Compound  Symmetry  Case  Method  Remark  Direction-averaged hole mass mh (harmonic mean) [mₑ]  measured
HgCd5Te6  Cm, no. 8  -  DFT-LDA  -  0.091  -
ZrPtS4  P2/m  -  rev-vdW-DF2  -  0.513  -
NaSbF4  R-3m, no. 166  -  rev-vdW-DF2  doubtful  2.977  -
TaPV2O10  P4, no. 75  -  DFT (PBEsol)  doubtful  1.486  -
InGaS2  P3m1, no. 156  -  DFT-LDA  -  0.288  -
PbCaHfSnO6  F-43m, no. 216  -  DFT (PBEsol)  doubtful  1.387  -
rock-salt ZnO  Fm-3m  +1.6% biaxial strain in the (001) plane  RPBE  -  0.792  unstrained ZnO (P63mc): hole mass 0.59 m_e (overall value)
Na2Zn2O3  P21/c  -  r2SCAN meta-GGA  -  0.765  -